First-principles data

AlMo3 in Pm-3n, Cl_{i} migration by PBEsol on rescaled r2SCAN geometries (remark: not checked against measurements) => migration barrier for 3D diffusion without ZPE correction 0.35 eV, Em for 3D diffusion (incl. r2SCAN ZPE) 0.34 eV
amorphous-phase Si2N2O, reaction Si-O + NH3 → Si-NH2 + H-O of one molecule with one Si-O bond, at one 1.61 Å bond picked as typical, with the attacked Si bonded to 1 O and 3 N, and the leaving O to 2 Si at an angle of 163° to the bond by rev-vdW-DF2 on r2SCAN+rVV10 geometries (remark: barely checked against measurements; a learned potential made the glass; other bonds change too; probably about 0.2 eV too low, to judge by coupled cluster on molecules; the highest of 2 saddles; includes the molecule's move from another atom, where it may react more easily; a higher saddle may lie on the way) => Ea (from the molecule's lowest state next to the bond) 3.44 eV
rutile TiO2 codoped with 1 Y_Ti and 1 Sb_Ti per 8 f.u., lowest arrangement found, stress-free, space group C2, the ideal rutile cell's axes a ≤ b, single domain at 0 K and fixed strain by DFT (LDA) (remark: the same calculation in r2SCAN+rVV10 missed its lab check; functionals disagree on whether it's polar; the cell is polar, so this may be a frozen ferroelectric's response; undoped rutile TiO2 comes out much too soft) => secant permittivity along c between ±1 MV/cm 126, Pc(Ec = 1 MV/cm) − Pc(0) for a field along c 11.03 μC/cm², ESD at 1 MV/cm along c 5.28 J/cm³
CoSi2(111) (bare, Si-Co-Si termination), surface Si atom (bonded to 3 Co and Si, and to N of the adsorbate; 0.1 Å above the adsorbate-free surface's top heavy atom) beside intact adsorbed N2O, coverage 0.91 per nm² by r2SCAN on r2SCAN+rVV10 geometries (remark: at best metastable, as a reacted form is lower) => ground-state Bader charge of Si 1.06 e, final-state Bader charge of Si, including the core-hole charge 0.29 e